DFT-r2SCAN run on ZrTi5N6 (C2/m), -1% biaxial strain in the (001) plane finished: calculated band gap = 0.00 eV
DFT-PBE run on ordered MgS0.5Te0.5 (P3m1), -2.4% biaxial strain parallel to (11-20) (remark: without LO-TO splitting) finished: highest zone-center phonon frequency = 347 cm⁻¹
MACE-MPA-0 (machine-learned potential) run on CuFePt2F12 (P-1) finished: lowest optical phonon at the zone centre (negative if imaginary) = 68.48 cm⁻¹
DFT-PBE run on Pt2NiCuAl4 (Amm2) finished: lattice constant a = 3.087 Å, lattice constant b = 5.979 Å, lattice constant c = 11.93 Å, density = 9.356 g/cm³, mean distance to the nearest neighbour = 2.575 Å, shortest distance from Pt to its first shell of neighbours = 2.616 Å
DFT-PBEsol run on HfVNb2Si8 (Imm2) finished: formation energy = -0.48 eV per atom
PBE+U run on aluminum orthotantalate (Cmc2_1) (remark: doubtful) finished: hole mass (harmonic mean over directions) = 1.237 m_e
MACE-MPA-0 (machine-learned potential) run on BaHf2O5 (C2/m), +1.5% uniaxial strain along [010] finished: energy relative to the unstrained cell = 2.132 meV/atom, uniaxial stress, positive in tension = 2.996 GPa
DFT-PBEsol run on ordered In0.5Ga0.5P0.5Sb0.5 (P3m1), +0.5% biaxial strain parallel to (0001) finished: strain normal to the (0001) plane = -0.223 %